Computed values

PET-OMat-S (machine-learned potential) run on Sn3In [#139] finished: elastic modulus C44 = 9.95 GPa, largest normal-mode wavenumber at the simulation cell's Brillouin-zone center = 99.68 cm⁻¹, enthalpy of mixing ΔH_mix with respect to pure I4/mmm indium and I4/mmm tin = -3.079 meV atom⁻¹, Poisson's ratio (Voigt–Reuss–Hill average) = 0.441, speed of sound (longitudinal, polycrystalline) = 2.618 km s⁻¹, transverse wave speed cT in a polycrystalline solid = 0.851 km s⁻¹
SevenNet-l3i5 (machine-learned potential) run on ZrHfCN [#156] finished: elastic modulus C44 = 99.09 GPa, Poisson's ratio (Voigt–Reuss–Hill average) = 0.283, speed of sound (longitudinal, polycrystalline) = 6.388 km s⁻¹, transverse wave speed cT in a polycrystalline solid = 3.514 km s⁻¹, Debye temperature from elastic constants = 501.1 K
PET-OMAD-S (machine-learned potential) run on LaRbS2 [#166] finished: elastic modulus C44 = 20.28 GPa, Poisson's ratio (Voigt–Reuss–Hill average) = 0.267, speed of sound (longitudinal, polycrystalline) = 3.753 km s⁻¹, transverse wave speed cT in a polycrystalline solid = 2.116 km s⁻¹, Debye temperature from elastic constants = 226.3 K
PBEsol run on Sn2GeSi [P-4m2] finished: elastic modulus C44 = 41.24 GPa, Poisson's ratio (Voigt–Reuss–Hill average) = 0.253, Vickers hardness HV from an empirical formula = 4.999 GPa, speed of sound (longitudinal, polycrystalline) = 4.447 km s⁻¹, transverse wave speed cT in a polycrystalline solid = 2.557 km s⁻¹, Debye temperature from elastic constants = 279.4 K
PET-OMAD-S (machine-learned potential) run on β1-ZnNi [#123] finished: elastic modulus C44 = 110.8 GPa, Poisson's ratio (Voigt–Reuss–Hill average) = 0.299, speed of sound (longitudinal, polycrystalline) = 5.385 km s⁻¹, transverse wave speed cT in a polycrystalline solid = 2.883 km s⁻¹, Debye temperature from elastic constants = 424.9 K
PET-OMAD-S (machine-learned potential) run on SrGaSiH [P3m1] finished: elastic modulus C44 = 40.98 GPa, largest normal-mode wavenumber at the simulation cell's Brillouin-zone center = 1092 cm⁻¹, Poisson's ratio (Voigt–Reuss–Hill average) = 0.203, speed of sound (longitudinal, polycrystalline) = 4.915 km s⁻¹, transverse wave speed cT in a polycrystalline solid = 2.999 km s⁻¹, Debye temperature from elastic constants = 376.0 K
PBEsol run on B2 CuPd [Pm-3m] finished: elastic modulus C44 = 107.0 GPa, isotropically averaged Drude plasma energy = 5.977 eV, direction-averaged resistivity scaling figure of merit (ρ0λ) = 8.498 10⁻¹⁶ Ω m², Poisson's ratio (Voigt–Reuss–Hill average) = 0.369
PET-OMat-S (machine-learned potential) run on MoTiN [#109] finished: elastic modulus C44 = 72.76 GPa, Poisson's ratio (Voigt–Reuss–Hill average) = 0.336, speed of sound (longitudinal, polycrystalline) = 6.578 km s⁻¹, transverse wave speed cT in a polycrystalline solid = 3.272 km s⁻¹, Debye temperature from elastic constants = 472.6 K